{"formula": "BaBeSi", "sg": "P63/mmc, no. 194", "xc": "r2SCAN+rVV10", "heat of formation [eV per atom]": -0.2}
{"formula": "Na2RuNbO6", "sg": "R-3, no. 148", "xc": "DFT-r2SCAN", "heat of formation [eV per atom]": -2.1}
{"formula": "SrIn2AsP", "sg": "P-3m1, no. 164", "xc": "r2SCAN+rVV10", "heat of formation [eV per atom]": -0.8}
{"formula": "Cs2CuAuI6", "sg": "I4/mmm, no. 139", "xc": "DFT-r2SCAN", "heat of formation [eV per atom]": -0.8}
{"formula": "Sr2ZnAs2", "sg": "Pmmn, no. 59", "xc": "DFT-r2SCAN", "heat of formation [eV per atom]": -1.1}
{"formula": "Li4Ni3Fe4O11", "sg": "Cm, no. 8", "xc": "r2SCAN+U", "heat of formation [eV per atom]": -1.7}
{"formula": "SrSb2O4", "sg": "C2/c, no. 15", "xc": "r2SCAN+rVV10", "heat of formation [eV per atom]": -2.0}
{"formula": "LaNi2Ge2", "sg": "I4/mmm", "xc": "DFT-PBE", "heat of formation [eV per atom]": -0.7}
{"formula": "B2 cesium bromide", "xc": "r2SCAN+rVV10", "heat of formation [eV per atom]": -2.1, "experimental value": "formation enthalpy = -97.64 kcal/mol, or -2.117 eV/atom (298 K)"}
{"formula": "FeCoAl", "sg": "Cmmm", "xc": "DFT-r2SCAN", "heat of formation [eV per atom]": -0.3}
{"formula": "BeCdSi2P4", "sg": "I-4, no. 82", "xc": "DFT-PBE", "heat of formation [eV per atom]": -0.3}
{"formula": "C14 CaMg2", "xc": "DFT-PBE", "heat of formation [eV per atom]": -0.1, "experimental value": "formation enthalpy = -40.2 kJ/mol (Laves phase, 298 K, Sn solution calorimetry)"}
{"formula": "K2CoO3", "sg": "Cmcm, no. 63", "xc": "DFT-HSE06", "heat of formation [eV per atom]": -1.3}
{"formula": "Fe2NiGa", "sg": "P42/mmc, no. 131", "xc": "DFT-PBE", "heat of formation [eV per atom]": -0.1}
{"formula": "lithium beryllium phosphate (LiBePO4)", "sg": "Pna21, no. 33", "xc": "DFT-r2SCAN", "heat of formation [eV per atom]": -2.7}
{"formula": "OsBi2Sb2Br2", "sg": "I4/m", "xc": "DFT-PBE", "heat of formation [eV per atom]": -0.2}
{"formula": "Pd3BrCl5", "sg": "Cm, no. 8", "xc": "r2SCAN+rVV10", "heat of formation [eV per atom]": -0.6}
{"formula": "InThSe3", "sg": "P-3m1, no. 164", "xc": "r2SCAN+rVV10", "heat of formation [eV per atom]": -1.4}
{"formula": "RbEu2F5", "sg": "I4/mcm", "xc": "DFT-PBE", "heat of formation [eV per atom]": -3.4}
{"formula": "NaTlSe2", "sg": "I4/mcm, no. 140", "xc": "HSEsol", "heat of formation [eV per atom]": -0.6}
{"formula": "Fe2O3", "sg": "Pnma", "xc": "r2SCAN+U", "heat of formation [eV per atom]": -1.5, "experimental value": "Fe2O3 (α, haematite, corundum type, R-3c): formation enthalpy = -1.7 eV/atom (298 K)"}
{"formula": "MgCoGe", "sg": "P4/nmm", "xc": "DFT-PBE", "heat of formation [eV per atom]": -0.3}
{"formula": "Mn2CuGa", "sg": "P4/nmm, no. 129", "xc": "r2SCAN+rVV10", "heat of formation [eV per atom]": -0.2}
{"formula": "LuBi2O4Br", "sg": "P4/mmm, no. 123", "xc": "DFT-r2SCAN", "heat of formation [eV per atom]": -2.1}